Calculated properties

LDA run on Hf2AlTiC4 [Pmmm], uniaxial strain ε = -0.5% along [100] finished: longest Hf bond length in the first coordination shell = 2.240 angstrom, mean ε_trans = 0.122 %
GFN1-xTB (tight binding) run on NbMoSe4 [P-6m2] (remark: doubtful: it relaxed to a cell whose proportions differ from the given one's by over 8%) finished: density of states within about 0.2 eV of the Fermi energy = 0.825 states/eV per atom
SevenNet-l3i5 (machine-learned potential) run on ordered In0.2Al0.8N [R-3m], under biaxial strain of -1.5% in the (0001) plane finished: strain energy = 7.813 meV per atom, average of the two in-plane principal stresses (tension taken as positive) = -9.200 GPa
PBE run on K2SeBr6 [Fm-3m], +2% uniaxial strain along [111], other dimensions held (remark: doubtful) finished: hole conductivity effective mass (directional harmonic mean) = 1.197 m0
PBEsol run on KNaFeF4 [I4mm], uniaxial strain ε = -2% along [001] finished: net magnetic moment μ = 0.00 μB/atom
PBEsol run on ErYZnCd [F-43m] finished: theoretical density = 7.638 g/cm^3, mean nearest-neighbour (NN) spacing = 3.129 angstrom, lattice constant a = 7.227 angstrom, average of the 8 shortest interatomic distances from the Zn site = 3.129 angstrom
PBE run on Na2NiO2 [I4/mmm] (remark: not the ground state) finished: largest local spin magnetic moment μ_spin = 1.187 Bohr magnetons
PBEsol run on In2BP2As [P3m1] finished: calculated VBM–CBM gap = 0.00 eV
SevenNet-0 (machine-learned potential) run on Sc2BiAlO6 [R3] finished: modulus of rigidity (Hill average) = 60.87 GPa, VRH-averaged elastic modulus E = 161.1 GPa, elastic tensor component C11 = 254.6 GPa, elastic tensor component C12 = 127.4 GPa, elastic tensor component C13 = 104.1 GPa, elastic tensor component C33 = 204.7 GPa
PET-OMAD-S (machine-learned potential) run on Au2ZnSnSe4 [I-42m] finished: average volume per atom = 25.5 Å³ per atom
PBE run on Mn2NCl [P3m1], at the lattice parameters of Co2NCl finished: net magnetic moment μ = 0.71 μB/atom
PBEsol run on CoNiAl5 [Cm] finished: average volume per atom = 13.6 Å³ per atom
r2SCAN run on Ta3Ge2Si4 [Fmm2] finished: ΔHf = -0.27 eV atom⁻¹
PET-OMat-S (machine-learned potential) run on La2MnSnO6 [Fm-3m], P = 10 GPa finished: average volume per atom = 12.8 Å³ per atom
PBE run on Pb2HfTiO6 [P4mm], -0.8% biaxial strain in the (001) plane finished: lattice constant a = 3.997 angstrom, lattice parameter c = 8.692 angstrom, theoretical density = 8.812 g/cm^3, mean nearest-neighbour (NN) spacing = 2.069 angstrom, shortest bond length from O to its first coordination sphere = 1.779 angstrom, longest O bond length in the first coordination shell = 2.054 angstrom
PBE run on ordered W0.75Mo0.25S2 [Imm2], under biaxial strain of -2% in the (010) plane (remark: doubtful) finished: me* = 0.49 m0